Computed values

RPBE//r²SCAN+rVV10 predicts that the etch step (*Si)3Si(CH3) + H2O(g) + H2O(g) → (*Si)2Si(CH3)(OH) + *SiH + H2O(g) (H2O breaking the Si-Si back bond, with a second H2O as the proton's relay) on Si(111), with one CH3 on each top Si atom (1.15 nm² cell) (remark: r2SCAN+rVV10 missed its lab check on barriers; a higher saddle may lie on the way; the saddle covers only a later part of the step) has an activation energy from the adsorbed state of 4.74 eV and a barrier height relative to the separated reactants of 4.65 eV.